Simulation summary

| formula | space group | case | method | remark | result |
|---|---|---|---|---|---|
| CsCdIrCl6 | P312 | - | SevenNet-l3i5+D3(BJ) (machine-learned potential) | - | E$_{form}$ -1.1 eV atom⁻¹ |
| ordered Hg$_{0.5}$Zn$_{0.5}$S$_{0.5}$Te$_{0.5}$ | R3m | - | vdW-DF2 | - | lowest Γ-point phonon frequency excluding acoustic modes (imaginary reported as negative) 27.01 cm⁻¹ |
| Ni$_2$CrTaO$_6$ | R3 | - | PET-OMat-S (machine-learned potential) | - | average volume per atom 11 Å³/atom |
| Ca$_3$SeTe$_2$ | P$\bar{3}$m1 | - | HSE | - | E$_{form}$ -2.0 eV atom⁻¹ |
| ZrTa$_2$W$_8$ | C2/m | - | HSE | - | E$_{form}$ 0.0 eV atom⁻¹ |
| Cd2ZnTi | P4/mmm, #123 | on the lattice of TiZnIn2 | LDA (VWN) | - | total magnetic moment per atom 0.0 Bohr magnetons per atom |
| InGeP | P3m1 | +1.5% biaxial strain in the (0001) plane | GGA-PBEsol | doubtful: the gap is so narrow that the bands may be crossed or inverted | calculated minimum vertical band gap 0.015 eV |
| LiAsO$_2$ (lithium metaarsenite) | P4/nmm | - | TPSS | - | spectral reflectance at 589 nm 26.49 %; real refractive index (589 nm) 2.969; extinction coefficient k at 589 nm 0.634; real refractive index (193 nm) 1.567; extinction coefficient k at 193 nm 0.993 |
| SrFeHgGa$_2$ | P4/mmm | - | SevenNet-0 (machine-learned potential) | not the ground state | incompressibility 57 GPa |
| CrAu5 | C2/m | -2% uniaxial strain along [001] | BEEF-vdW | - | electronic density of states near the Fermi level (within about 0.4 eV) 0.390 states/eV per atom; maximum atom-resolved spin moment 3.681 Bohr magnetons |
| C2H6Br2SSe | P21/c | at 0.5 GPa | r2SCAN+D3(BJ) | without LO-TO splitting | top zone-centre optical mode 3183 cm⁻¹ |
| Hf$_3$Ir$_2$PdGaAl$_2$ | Amm2 | - | r²SCAN | - | E$_{form}$ -1.0 eV atom⁻¹ |
| MgSnZnSe$_3$ | P3m1 | on the lattice of CdSnZnSe3 | GGA-PBEsol | - | calculated E$_{gap}$ 0.0 eV |
| CH$_3$N$_3$O$_2$S | P$\bar{1}$ | +2% uniaxial strain along [001] | rVV10 | - | ΔE vs. the undeformed cell 0.109 meV/atom; uniaxial stress (tension positive) 0.136 GPa |
| MgGa$_2$GeO$_6$ | R3 | - | HSE06+BSE | - | spectral reflectance at 589 nm 11.17 %; real refractive index (589 nm) 2.004 |
| ordered Ba$_{0.25}$Sr$_{0.75}$AuPb | C2/m | on the lattice of BaSr3Au4Sn4 | r²SCAN | - | calculated E$_{gap}$ 0.0 eV |